DFT results

CuMgO₄Pd (space group Imma) by r²SCAN → bulk modulus B 157 GPa
CuHf₂Pt₉ (space group P4/mmm) by r²SCAN → N(E_F) 0.73 per eV per atom
BiCa₄I₂Sb (space group P2/m) by r²SCAN+rVV10 → volume 34.6 Å3/atom
AcH₂NO₅ (space group P2₁) by r²SCAN+rVV10 → D_calc 5.31 g/cm3